| Crystal | System | Method | Result |
|---|---|---|---|
| wurtzite Zn0.67Mg0.33O with indium substituted on 12.5% of cation sites and a compensating cation-vacancy concentration of 6.25% of cation sites | zero stress, one Zn23Mg16In6O48 SQS supercell, best unconstrained minimum-energy path found for switching 48 f.u. | r²SCAN+rVV10 | volume per cation at the transition state 23.51 Å^3; transition-state c/a ratio 1.376; theoretical band gap E_g (at the transition state) 1.6 eV |
| polar orthorhombic (Pca21) HfO2 with Be on 3.12% of the cation sites and compensating vacancies on 1.56% of the O sites | (001) film at 0% biaxial strain, one quasi-random Hf31BeO63 cell, uniform polarization reversal with the polar and spacer layers swapping roles | r²SCAN+rVV10 | volume per cation at the transition state 33.40 Å^3; theoretical band gap E_g (at the transition state) 4.4 eV |